First-principles data

With PBEsol, we obtain for BaCuBi (I4$_1$md, tetragonal) a minimum optical phonon frequency ω$_{min}$ at the Γ point (imaginary modes negative) of 43.38 cm⁻¹.
With SevenNet-l3i5+D3(BJ) (machine-learned potential), we obtain for Sr$_2$SnI$_6$ (C2/m, monoclinic) a minimum optical phonon frequency ω$_{min}$ at the Γ point (imaginary modes negative) of 20.50 cm⁻¹.
Calculations on Rb$_2$MgCdF$_6$ (Fm$\bar{3}$m, cubic) with PBEsol yield a minimum optical phonon frequency ω$_{min}$ at the Γ point (imaginary modes negative) of 70.04 cm⁻¹.
With PET-OMAD-S (machine-learned potential), we obtain for LaRuIn (P$\bar{6}$2m, hexagonal) a minimum optical phonon frequency ω$_{min}$ at the Γ point (imaginary modes negative) of 44.29 cm⁻¹.
With SevenNet-0 (machine-learned potential), we obtain for HfCo$_2$B$_2$ (I4/mmm, tetragonal) a minimum optical phonon frequency ω$_{min}$ at the Γ point (imaginary modes negative) of 120.4 cm⁻¹.
Calculations on Pd3In (Pmmn) with PBEsol yield a minimum optical phonon frequency ω$_{min}$ at the Γ point (imaginary modes negative) of 69.94 cm⁻¹.
Calculations on TiCo$_5$ (Cmmm, orthorhombic) with PBEsol yield a minimum optical phonon frequency ω$_{min}$ at the Γ point (imaginary modes negative) of 156.3 cm⁻¹.
Calculations on Mg$_2$Zn$_2$S$_3$Te (Cm, monoclinic) with PET-MAD-S 1.6 (machine-learned potential) yield a minimum optical phonon frequency ω$_{min}$ at the Γ point (imaginary modes negative) of 55.27 cm⁻¹.
Calculations on Sc2Rh6B (Fm-3m) with MACE-MPA-0 (machine-learned potential) yield a minimum optical phonon frequency ω$_{min}$ at the Γ point (imaginary modes negative) of 103.8 cm⁻¹.
With r²SCAN, we obtain for MnNi3Ga (C2/c) (remark: doubtful) a minimum optical phonon frequency ω$_{min}$ at the Γ point (imaginary modes negative) of 80.48 cm⁻¹.
With PET-OMat-S (machine-learned potential), we obtain for Au$_2$Cu$_2$Sn (P4/mbm, tetragonal) a minimum optical phonon frequency ω$_{min}$ at the Γ point (imaginary modes negative) of 15.75 cm⁻¹.
Calculations on PdCuBr$_6$ (C2/m, monoclinic) with rVV10 yield a minimum optical phonon frequency ω$_{min}$ at the Γ point (imaginary modes negative) of 31.68 cm⁻¹.
With MACE-MPA-0 (machine-learned potential), we obtain for Ti$_5$RuFe$_4$ (P4/mmm, tetragonal) a minimum optical phonon frequency ω$_{min}$ at the Γ point (imaginary modes negative) of 69.75 cm⁻¹.
Calculations on Co4Ni (C2/m) with MACE-MPA-0 (machine-learned potential) yield a minimum optical phonon frequency ω$_{min}$ at the Γ point (imaginary modes negative) of 147.1 cm⁻¹.
Calculations on SrBiO$_2$Cl (P2$_1$/m, monoclinic) with PBEsol yield a minimum optical phonon frequency ω$_{min}$ at the Γ point (imaginary modes negative) of 66.55 cm⁻¹.
With MACE-MPA-0 (machine-learned potential), we obtain for CeHg$_3$ (P6$_3$/mmc, hexagonal) a minimum optical phonon frequency ω$_{min}$ at the Γ point (imaginary modes negative) of 16.75 cm⁻¹.